the thermal ALD cycle MoO2Cl2 → purge → SiH4 → purge → H2 → purge for Mo5Si3 on the Si-terminated (110) surface of Mo5Si3 (doses: 10 Pa for 2 s then 100 Pa for 10 s then 100 Pa for 10 s, with 5 s purges) was studied in a mean-field microkinetic model on r²SCAN+rVV10//rev-vdW-DF2 (worse than guessing on published processes) (remark: this model missed its lab check; some by-products' volatility is assumed; saturation is unsure, as dense layers rebuild the surface; no growth of Mo5Si3, with solid SiO2 favoured; that may be false, as this functional puts deposition too far uphill), where its net per-cycle Mo growth at 100 °C equals 0.00 atoms/nm², its net per-cycle Si growth at 100 °C equals 0.00 atoms/nm², its net per-cycle Mo growth at 200 °C equals 0.00 atoms/nm², its net per-cycle Si growth at 200 °C equals 0.00 atoms/nm², its net per-cycle Mo growth at 300 °C equals 0.00 atoms/nm² and its net per-cycle Si growth at 300 °C equals 0.00 atoms/nm².